Formula	System	Theory	Remark	Result
H interstitial near the amorphous Al$_2$O$_3$/amorphous In$_3$GaZn$_2$O$_8$ interface	on the a-In$_3$GaZn$_2$O$_8$ side, 2.8 Å from interface 1, bonds: 1 O at charge +1, 1 In and 1 Zn at charge -1	TASK	one site in one model; a metastable level in HSE06; the glass itself may hold the carrier; the same calculation in HSE06 missed its lab check	defect level (0/-1) above E$_V$ of a-In$_3$GaZn$_2$O$_8$ 0.35 eV
W_In point defect close to the interface of amorphous HfO$_2$ on amorphous In$_3$GaZn$_2$O$_8$	1.3 Å into the a-In$_3$GaZn$_2$O$_8$ from interface 1	r2SCAN meta-GGA	one site in one model; one charge is only metastable; the glass itself may hold the carrier; includes a wider rearrangement of the stack; the same calculation in HSE06 missed its lab check	defect level (+3/+2) above E$_V$ of a-In$_3$GaZn$_2$O$_8$ 2.17 eV; defect level (+3/+1) above E$_V$ of a-In$_3$GaZn$_2$O$_8$ 1.52 eV